Crystal; Space group; Method; Remark; Result
Cd5Mn(OH)2Cl10; R-3m; HSE06+D3; -; calculated band-gap energy 1.98 eV
Ca3TeSe2; No. 164; r2SCAN+rVV10; -; "G-modulus 33 GPa; Young modulus 82 GPa"
Ti3Pt2C2; No. 166; revTPSS; -; "mass density 10.63 g/cm³; DOS at the Fermi level 0.40 per eV per atom"
La3FeO6; No. 36; HSE06 hybrid DFT; the magnetic order is undecided; "maximum local magnetic moment 3.76 Bohr magnetons; magnetisation μ_0M 0.37 T; energy change from FM to the most stable non-FM ordering 0.0 meV per magnetic atom"